| Formula | System | Functional | Remark | Result |
|---|---|---|---|---|
| orthorhombic Pca21 HfO2 in which La atoms clustered next to one another take 12.5% of the metal sites and 3.12% of the O atoms are removed to balance the charge | fully relaxed Hf28La4O62 supercell | r2SCAN+rVV10 | the polar phase is strongly distorted | mean qB(La) 2.15 e; mean qB(Hf) 2.72 e; mean qB(O) -1.37 e |
| polar o-HfO2 with 6.25% of the cations replaced by La and 1.56% of the O sites left vacant as compensation | (001) film, -1% biaxial strain, one Hf30La2O63 SQS | r2SCAN+rVV10 | - | mean qB(La) 2.13 e; mean qB(Hf) 2.72 e; mean qB(O) -1.36 e |
| 6.25 cat.% La-doped monoclinic (P21/c) ZrO2 with charge-compensating vacancies on 1.56% of the oxygen sites and the dopants filling consecutive cation planes perpendicular to the c axis of the polar phase | fully relaxed Zr30La2O63 supercell | r2SCAN+rVV10 | - | mean qB(La) 2.09 e; mean qB(Zr) 2.68 e; mean qB(O) -1.34 e |
| La,Ge-codoped polar orthorhombic (Pca2_1) ZrO2 with La on 6.25% and Ge on 3.12% of the cation sites and compensating vacancies on 1.56% of the O sites | fully relaxed, single Zr29La2GeO63 SQS | r2SCAN+rVV10 | - | mean qB(La) 2.15 e; mean qB(Zr) 2.69 e; mean qB(Ge) 2.47 e; mean qB(O) -1.34 e |
| La,Gd-codoped polar orthorhombic (Pca2_1) ZrO2 with La on 6.25% and Gd on 6.25% of the cation sites and compensating vacancies on 3.12% of the O sites | fully relaxed, single Zr28La2Gd2O62 SQS | r2SCAN+rVV10 | the polar phase is strongly distorted | mean qB(La) 2.14 e; mean qB(Zr) 2.68 e; mean qB(Gd) 2.21 e; mean qB(O) -1.35 e |
| polar o-Hf0.5Zr0.5O2 with 6.25% of the cations replaced by La and 1.56% of the O sites left vacant as compensation | Hf15Zr15La2O63 SQS supercell, one configuration, matched to the polar phase's (001) plane at +2% biaxial strain, own lowest-energy orientation | r2SCAN+rVV10 | - | mean qB(La) 2.15 e; mean qB(Hf) 2.73 e; mean qB(Zr) 2.68 e; mean qB(O) -1.36 e |
| P21/c ZrO2 co-doped with 12.5% La and 6.25% Ge on the cation sublattice, charge-compensated by vacancies on 3.12% of O sites | fully relaxed, single Zr26La4Ge2O62 SQS | r2SCAN+rVV10 | - | mean qB(La) 2.15 e; mean qB(Zr) 2.67 e; mean qB(Ge) 2.50 e; mean qB(O) -1.34 e |
| monoclinic ZrO2, space group P21/c, doped with lanthanum (12.5% of cation sites) and containing 3.12% compensating oxygen vacancies | Zr28La4O62 SQS supercell, one configuration, matched to the polar phase's (001) plane at 0% biaxial strain, own lowest-energy orientation | r2SCAN+rVV10 | - | mean qB(La) 2.15 e; mean qB(Zr) 2.67 e; mean qB(O) -1.34 e |
| tetragonal (P42/nmc) ZrO2 with La on 12.5% of the cation sites and Ta on 12.5% of the cation sites | stress-free, one quasi-random Zr24La4Ta4O64 cell | r2SCAN+rVV10 | - | mean qB(La) 2.16 e; mean qB(Zr) 2.69 e; mean qB(Ta) 2.98 e; mean qB(O) -1.33 e |